## NaBF$_{4}$ (I4$_{1}$/amd)
DFT-PBE results
formation energy: -2.9 eV per atom
measured: NaBF4 (Cmcm): formation enthalpy -1844.7 kJ/mol (298 K)

## palmierite (K$_{2}$Pb(SO$_{4}$)$_{2}$)
DFT-PBE results
net magnetization: 0.0 μ_B/atom

## Fe3VO6 (R-3), transition: Curie
r2SCAN+U fit to orders, mean field results
Curie temperature T$_{C}$ in the mean-field approximation (energy-mapping method): 931 K

## B4AsP3 (P-43m)
DFT-r2SCAN results
formation energy: -0.4 eV per atom

## RbSbBr$_{6}$ (F-43m)
r2SCAN+rVV10 results
net magnetization: 0.0 μ_B/atom

## KBe$_{2}$H$_{5}$ (C2/c)
DFT-HSE06 results
calculated band gap: 5.8 eV

## K5Ni2O6 (Cm)
DFT-r2SCAN results
maximum local moment m$_{max}$: 1.87 μ_B
saturation magnetisation μ_0M_s: 0.00 T
FM stabilisation energy against the most favourable competing order: -4 meV per magnetic atom

## PbBiO(AsO$_{4}$) (C2/m)
DFT-r2SCAN results
net magnetization: 0.0 μ_B/atom

## PbBeF4 (P21/m)
DFT-HSE06 results
calculated smallest direct gap: 6.78 eV

## Mn5Al8 (I4/mmm)
DFT-r2SCAN results
mass per unit volume: 4.22 g cm⁻³
ΔE vs. competing phases: 103 meV/atom
E$_{coh}$ per atom: 3.64 eV per atom
density of states at the Fermi level: 0.40 per eV per atom

## Ac$_{2}$O$_{2}$Te (I4/mmm)
DFT-HSE06 results
calculated band gap: 2.9 eV

## BaCaIrH$_{5}$ (P4/nmm)
DFT-r2SCAN results
volume per atom: 14 A^3/atom